Calculated properties

Within HISS + transition-state theory with r²SCAN prefactors, oxygen vacancy in amorphous indium–gallium oxide (In:Ga atomic ratio 3:1) (structure 6, 180 atoms per cell) (remark: a learned potential made the glass; not checked against measurements; corrected for the glass's own relaxation) is found to have an activation energy for defect diffusion (charge +2, 100–400 °C) of 1.32 eV and a log D0 (base 10, D0 in cm²/s) from the Arrhenius relation D = D0 exp(-Ea/kT), q = +2, 100 to 400 °C of -1.1.
oxygen vacancy in amorphous indium–gallium oxide (In:Ga atomic ratio 1:2) (structure 4, 180 atoms per cell) was studied in HSE06 + transition-state theory with r²SCAN prefactors (remark: a learned potential made the glass; not checked against measurements; corrected for the glass's own relaxation), where its activation energy for defect diffusion (charge +2, 100–400 °C) equals 1.21 eV and its log D0 (base 10, D0 in cm²/s) from the Arrhenius relation D = D0 exp(-Ea/kT), q = +2, 100 to 400 °C equals -1.6.
oxygen vacancy in 1:3:2 amorphous In-Ga-Zn oxide (In:Ga:Zn cation ratio) (sample-averaged) was studied in HSE06 (relaxed in HSE06) + transition-state theory with r²SCAN prefactors (remark: a learned potential made the glass; not checked against measurements), where its activation energy for defect diffusion (charge +2, 100–400 °C) equals 1.58 eV.
Within HSE06 + transition-state theory with r²SCAN prefactors, oxygen vacancy in amorphous gallium–zinc oxide (Ga:Zn atomic ratio 1:2) (structure 1, 156 atoms per cell) (remark: a learned potential made the glass; not checked against measurements) is found to have an activation energy for defect diffusion (charge +2, 100–400 °C) of 1.44 eV and a log D0 (base 10, D0 in cm²/s) from the Arrhenius relation D = D0 exp(-Ea/kT), q = +2, 100 to 400 °C of -1.4.
oxygen vacancy in 4:1:1 amorphous In-Ga-Zn oxide (In:Ga:Zn cation ratio) (structure 3, 174 atoms per cell) was studied in DD-PBE0 + transition-state theory with r²SCAN prefactors (remark: a learned potential made the glass; not checked against measurements), where its activation energy for defect diffusion (charge +2, 100–400 °C) equals 1.00 eV and its log D0 (base 10, D0 in cm²/s) from the Arrhenius relation D = D0 exp(-Ea/kT), q = +2, 100 to 400 °C equals -2.3.
interstitial H in amorphous InGaZnO4 of low density (4.75 g/cm³) (mean over samples) was studied in HISS + transition-state theory with r²SCAN prefactors (remark: a learned potential made the glass; the activation energy is too high, to judge by measurements), where its activation energy for defect diffusion (charge +1, 100–400 °C) equals 1.59 eV.
hydrogen interstitial (H_i) in a-In-Ga-Zn-O with In:Ga:Zn = 3:2:1 (structure 2, 174 atoms per cell) was studied in HISS + transition-state theory with r²SCAN prefactors (remark: a learned potential made the glass; the activation energy is too high, to judge by measurements), where its activation energy for defect diffusion (charge +1, 100–400 °C) equals 1.05 eV and its log D0 (base 10, D0 in cm²/s) from the Arrhenius relation D = D0 exp(-Ea/kT), q = +1, 100 to 400 °C equals -1.6.
Within DD-PBE0 + transition-state theory with r²SCAN prefactors, oxygen vacancy in 5:1:3 amorphous In-Ga-Zn oxide (In:Ga:Zn cation ratio) (structure 3, 168 atoms per cell) (remark: a learned potential made the glass; not checked against measurements) is found to have an activation energy for defect diffusion (charge +2, 100–400 °C) of 1.62 eV and a log D0 (base 10, D0 in cm²/s) from the Arrhenius relation D = D0 exp(-Ea/kT), q = +2, 100 to 400 °C of -0.3.
Within HSE06 + transition-state theory with r²SCAN prefactors, oxygen vacancy in amorphous gallium–zinc oxide (Ga:Zn atomic ratio 1:1) (structure 8, 162 atoms per cell) (remark: a learned potential made the glass; not checked against measurements) is found to have an activation energy for defect diffusion (charge +2, 100–400 °C) of 2.27 eV and a log D0 (base 10, D0 in cm²/s) from the Arrhenius relation D = D0 exp(-Ea/kT), q = +2, 100 to 400 °C of 0.3.
interstitial H in amorphous In-Ga-Zn oxide (In:Ga:Zn = 1:1:2) (162-atom sample no. 1) was studied in DD-PBE0 + transition-state theory with r²SCAN prefactors (remark: a learned potential made the glass; the activation energy is too high, to judge by measurements), where its activation energy for defect diffusion (charge +1, 100–400 °C) equals 1.21 eV and its log D0 (base 10, D0 in cm²/s) from the Arrhenius relation D = D0 exp(-Ea/kT), q = +1, 100 to 400 °C equals -1.6.
Within DD-PBE0 + transition-state theory with r²SCAN prefactors, oxygen vacancy in 10:1:1 amorphous In-Ga-Zn oxide (In:Ga:Zn cation ratio) (structure 5, 177 atoms per cell) (remark: a learned potential made the glass; not checked against measurements) is found to have an activation energy for defect diffusion (charge +2, 100–400 °C) of 1.17 eV and a log D0 (base 10, D0 in cm²/s) from the Arrhenius relation D = D0 exp(-Ea/kT), q = +2, 100 to 400 °C of -3.1.
interstitial H in amorphous In-Ga-Zn oxide (In:Ga:Zn = 4:2:3) (168-atom sample no. 3) was studied in DD-PBE0 + transition-state theory with r²SCAN prefactors (remark: a learned potential made the glass; the activation energy is too high, to judge by measurements; corrected for the glass's own relaxation), where its activation energy for defect diffusion (charge +1, 100–400 °C) equals 1.34 eV and its log D0 (base 10, D0 in cm²/s) from the Arrhenius relation D = D0 exp(-Ea/kT), q = +1, 100 to 400 °C equals -0.8.
Within DD-PBE0 + transition-state theory with r²SCAN prefactors, oxygen vacancy in amorphous indium–zinc oxide (In:Zn atomic ratio 1:3) (structure 3, 153 atoms per cell) (remark: a learned potential made the glass; not checked against measurements; the highest saddle's energy is only estimated) is found to have an activation energy for defect diffusion (charge +2, 100–400 °C) of 1.66 eV and a log D0 (base 10, D0 in cm²/s) from the Arrhenius relation D = D0 exp(-Ea/kT), q = +2, 100 to 400 °C of -1.3.
Within HISS + transition-state theory with r²SCAN prefactors, oxygen vacancy in 1:4:1 amorphous In-Ga-Zn oxide (In:Ga:Zn cation ratio) (structure 1, 174 atoms per cell) (remark: a learned potential made the glass; not checked against measurements; corrected for the glass's own relaxation; a lower path may be missing) is found to have an activation energy for defect diffusion (charge +2, 100–400 °C) of 2.39 eV and a log D0 (base 10, D0 in cm²/s) from the Arrhenius relation D = D0 exp(-Ea/kT), q = +2, 100 to 400 °C of -3.2.
Within HSE06 + transition-state theory with r²SCAN prefactors, oxygen vacancy in 3:1:1 amorphous In-Ga-Zn oxide (In:Ga:Zn cation ratio) (structure 5, 168 atoms per cell) (remark: a learned potential made the glass; not checked against measurements; corrected for the glass's own relaxation) is found to have an activation energy for defect diffusion (charge +2, 100–400 °C) of 0.84 eV and a log D0 (base 10, D0 in cm²/s) from the Arrhenius relation D = D0 exp(-Ea/kT), q = +2, 100 to 400 °C of -2.5.
Within HSE06 (relaxed in HSE06) + transition-state theory with r²SCAN prefactors, an O vacancy in amorphous In2O3 (180-atom sample no. 4) (remark: a learned potential made the glass; not checked against measurements) is found to have an activation energy for defect diffusion (charge +2, 100–400 °C) of 1.13 eV and a log D0 (base 10, D0 in cm²/s) from the Arrhenius relation D = D0 exp(-Ea/kT), q = +2, 100 to 400 °C of -1.3.
Within r²SCAN + transition-state theory, hydrogen interstitial (H_i) in a-In-Ga-Zn-O with In:Ga:Zn = 1:1:4 (structure 1, 156 atoms per cell) (remark: a learned potential made the glass; the activation energy is too high, to judge by measurements) is found to have an activation energy for defect diffusion (charge +1, 100–400 °C) of 1.08 eV and a log D0 (base 10, D0 in cm²/s) from the Arrhenius relation D = D0 exp(-Ea/kT), q = +1, 100 to 400 °C of -1.3.
oxygen vacancy in amorphous gallium–zinc oxide (Ga:Zn atomic ratio 1:5) (sample-averaged) was studied in HSE06 (relaxed in HSE06) + transition-state theory with r²SCAN prefactors (remark: a learned potential made the glass; not checked against measurements), where its activation energy for defect diffusion (charge +2, 100–400 °C) equals 1.52 eV.
hydrogen interstitial (H_i) in a-In-Ga-Zn-O with In:Ga:Zn = 2:1:3 (sample-averaged) was studied in HSE06 + transition-state theory with r²SCAN prefactors (remark: a learned potential made the glass; the activation energy is too high, to judge by measurements), where its activation energy for defect diffusion (charge +1, 100–400 °C) equals 1.30 eV.
oxygen vacancy in 1:3:6 amorphous In-Ga-Zn oxide (In:Ga:Zn cation ratio) (structure 4, 154 atoms per cell) was studied in HISS + transition-state theory with r²SCAN prefactors (remark: a learned potential made the glass; not checked against measurements; corrected for the glass's own relaxation), where its activation energy for defect diffusion (charge +2, 100–400 °C) equals 1.46 eV and its log D0 (base 10, D0 in cm²/s) from the Arrhenius relation D = D0 exp(-Ea/kT), q = +2, 100 to 400 °C equals -0.3.
Within HSE06 + transition-state theory with r²SCAN prefactors, hydrogen interstitial (H_i) in a-In-Ga-Zn-O with In:Ga:Zn = 3:1:2 (sample-averaged) (remark: a learned potential made the glass; the activation energy is too high, to judge by measurements) is found to have an activation energy for defect diffusion (charge +1, 100–400 °C) of 1.22 eV.
oxygen vacancy in amorphous indium–gallium oxide (In:Ga atomic ratio 1:5) (structure 4, 180 atoms per cell) was studied in HSE06 (relaxed in HSE06) + transition-state theory with r²SCAN prefactors (remark: a learned potential made the glass; not checked against measurements; corrected for the glass's own relaxation), where its activation energy for defect diffusion (charge +2, 100–400 °C) equals 1.22 eV and its log D0 (base 10, D0 in cm²/s) from the Arrhenius relation D = D0 exp(-Ea/kT), q = +2, 100 to 400 °C equals -0.8.
Within DD-PBE0 + transition-state theory with r²SCAN prefactors, oxygen vacancy in amorphous indium–zinc oxide (In:Zn atomic ratio 2:1) (structure 1, 168 atoms per cell) (remark: a learned potential made the glass; not checked against measurements) is found to have an activation energy for defect diffusion (charge +2, 100–400 °C) of 0.84 eV and a log D0 (base 10, D0 in cm²/s) from the Arrhenius relation D = D0 exp(-Ea/kT), q = +2, 100 to 400 °C of -0.6.
Within r²SCAN + transition-state theory, V_O in a-Ga2O3 (structure 3, 180 atoms per cell) (remark: a learned potential made the glass; not checked against measurements) is found to have an activation energy for defect diffusion (charge +2, 100–400 °C) of 1.51 eV and a log D0 (base 10, D0 in cm²/s) from the Arrhenius relation D = D0 exp(-Ea/kT), q = +2, 100 to 400 °C of -2.2.